Calculated properties

[transition-state theory on r2SCAN+rVV10] amorphous SiOₓ with x = 1.5 (modelled as Si44O66), one triplet O2 molecule, at one cell's bottleneck, in a ring of 10 Si and 9 O atoms, centred 2.49 Å from the nearest atom of the undisturbed glass, closest contact O to O 2.65 Å (remark: not checked against measurements; the glass is a bond-switching model; the search can miss sites where the gas takes an electron or reacts; uncertain by an order of magnitude or more; a real film may be far more permeable): common logarithm of that cell's permeation coefficient in mol/(m s Pa) for a dilute gas at 25 °C = -15.2, common logarithm of that cell's permeation coefficient in mol/(m s Pa) for a dilute gas at 200 °C = -15.1, common logarithm of that cell's permeation coefficient in mol/(m s Pa) for a dilute gas at 400 °C = -14.9, common logarithm of that cell's permeation coefficient in mol/(m s Pa) for a dilute gas at 900 °C = -14.6
[transition-state theory on rev-vdW-DF2 on r2SCAN+rVV10 geometries] SiO2 (amorphous, ordinary density, from bond switching), one HCl molecule (remark: not checked against measurements; the glass is a bond-switching model; may hold only below about 10^5 Pa; uncertain by an order of magnitude or more; a real film may be far more permeable; in some cells the gas only turns or shifts at the saddle, or the top is approximate, as no saddle converged): decadic logarithm of the gas permeability coefficient in mol/(m s Pa), low-concentration limit, 25 °C, median of 5 model cells = -35.0
[transition-state theory on r2SCAN+rVV10] amorphous TiSi2O6, one CH4 molecule, at one cell's bottleneck, in a ring of 4 Ti, 4 Si and 8 O atoms, centred 1.79 Å from the nearest atom of the undisturbed glass, closest contact H to O 2.20 Å (remark: not checked against measurements; a learned potential made the glass; bonds of the glass change; uncertain by an order of magnitude or more; a real film may be far more permeable): common logarithm of that cell's permeation coefficient in mol/(m s Pa) for a dilute gas at 25 °C = -47.8, common logarithm of that cell's permeation coefficient in mol/(m s Pa) for a dilute gas at 200 °C = -35.8, common logarithm of that cell's permeation coefficient in mol/(m s Pa) for a dilute gas at 400 °C = -29.7, common logarithm of that cell's permeation coefficient in mol/(m s Pa) for a dilute gas at 900 °C = -23.3
[transition-state theory on r2SCAN+rVV10] glassy As2Se3, one CO molecule, at one supercell's bottleneck, with a closest C–Se contact of 3.00 Å and its centre 2.23 Å from the nearest atom of the empty host (remark: not checked against measurements; a learned potential made the glass; a lower path may be missing; uncertain by an order of magnitude or more; a real film may be far more permeable): common logarithm of that cell's permeation coefficient in mol/(m s Pa) for a dilute gas at 25 °C = -30.4, common logarithm of that cell's permeation coefficient in mol/(m s Pa) for a dilute gas at 200 °C = -24.8, common logarithm of that cell's permeation coefficient in mol/(m s Pa) for a dilute gas at 400 °C = -21.8